With DFT (r2SCAN), we obtain for an O atom (bonded to 1 In and 2 Ga; 3.51 Å from the defect) at an O vacancy (charge +2; the missing O was bonded to 2 In and 2 Ga; nearest metals In at 2.3 Å, Ga at 2.5 Å, In at 2.6 Å, Ga at 3.0 Å and Ga at 3.3 Å) in low-density a-InGaZnO4 (ρ = 5.53 g/cm³) (remark: such values missed their lab check; a learned potential made the glass) a ¹⁷O quadrupole coupling C_Q (eQV_zz/h) of 5.63 MHz and a quadrupolar asymmetry of 0.69.
With LAK on r2SCAN geometries, we obtain for an O atom (neighbours Ga at 1.80 Å (which has 4 O), Zn at 1.91 Å (4 O), In at 2.19 Å (5 O); 2.47 Å from the defect) at interstitial H (charge -1; as H on metal; nearest metals In at 1.8 Å, Zn at 2.0 Å, In at 2.8 Å, In at 2.9 Å and Ga at 2.9 Å) in a-InGaZnO (In:Ga:Zn = 2:1:1) (remark: such values missed their lab check; a learned potential made the glass; usually not the lowest form at this charge) a ¹⁷O quadrupole coupling C_Q (eQV_zz/h) of 4.01 MHz and a quadrupolar asymmetry of 0.33.
Calculations on an O atom (bonded to 3 In and 1 Ga; 3.29 Å from the defect) at interstitial H (charge -1; as H on metal; nearest metals In at 1.9 Å, In at 1.9 Å, Zn at 2.7 Å, In at 3.2 Å and In at 3.3 Å) in amorphous In-Ga-Zn oxide (In:Ga:Zn = 3:2:1) with LAK on r2SCAN geometries (remark: such values missed their lab check; a learned potential made the glass; usually not the lowest form at this charge) yield a ¹⁷O quadrupole coupling C_Q (eQV_zz/h) of -2.50 MHz.
Calculations on an O atom (bonded to 2 In and 1 Ga; to 3 In and 1 Ga without the defect; 3.66 Å from the defect) at interstitial H (charge -1; as H on metal; nearest metals In at 1.9 Å, In at 2.1 Å, In at 2.9 Å, In at 3.0 Å and Zn at 3.4 Å) in a-InGaZnO (In:Ga:Zn = 4:1:1) with HSE06 on r2SCAN geometries (remark: such values missed their lab check; a learned potential made the glass; usually not the lowest form at this charge; the sign means little, as η is near 1) yield a ¹⁷O quadrupole coupling C_Q (eQV_zz/h) of 3.77 MHz.
Calculations on an O atom (of a hydroxyl; neighbours In at 2.18 Å (which has 6 O), In at 2.23 Å (6 O), In at 2.30 Å (5 O); H at 0.994 Å; 0.99 Å from the defect) at interstitial H (charge -1; as a hydroxyl; nearest metals In at 2.7 Å, In at 2.7 Å, In at 2.7 Å, In at 2.8 Å and In at 2.9 Å) in amorphous indium-gallium oxide (3:1 In:Ga) with DFT (r2SCAN) (remark: such values missed their lab check; a learned potential made the glass; it may ionize in a larger cell; metals trap two of the electrons, and in HSE06 such forms are almost never as stable as charge +1) yield a ¹⁷O quadrupole coupling C_Q (eQV_zz/h) of -4.13 MHz and a quadrupolar asymmetry of 0.36.
Calculations on an O atom (bonded to 4 In; 3.21 Å from the defect) at an O vacancy (charge 0; the missing O was bonded to 3 In; nearest metals In at 1.9 Å, In at 2.0 Å, In at 2.3 Å, In at 3.5 Å and In at 3.8 Å) in a-InGaZnO (In:Ga:Zn = 10:1:1) with LAK on r2SCAN geometries (remark: such values missed their lab check; a learned potential made the glass; it may ionize in a larger cell) yield a ¹⁷O quadrupole coupling C_Q (eQV_zz/h) of 1.27 MHz.
With DFT (r2SCAN), we obtain for an O atom (bonded to 1 In and 3 Zn; 3.31 Å from the defect) at interstitial H (charge -1; as a hydroxyl; nearest metals Zn at 2.5 Å, In at 2.6 Å, In at 2.7 Å, Zn at 2.8 Å and In at 2.8 Å) in amorphous indium-zinc oxide (1:1 In:Zn) (remark: such values missed their lab check; a learned potential made the glass; it may ionize in a larger cell; metals trap two of the electrons, and in HSE06 such forms are almost never as stable as charge +1; includes a lasting rearrangement of the glass; the sign means little, as η is near 1) a ¹⁷O quadrupole coupling C_Q (eQV_zz/h) of 2.28 MHz and a quadrupolar asymmetry of 0.93.
With r2SCAN with semicore states, we obtain for an O atom (bonded to 2 In and 1 Ga at 1.85 to 2.19 Å) in amorphous In-Ga oxide (In:Ga = 1:1) (defect-free, quenched sample 2) (remark: such values missed their lab check; a learned potential made the glass) a ¹⁷O quadrupole coupling C_Q (eQV_zz/h) of -5.21 MHz.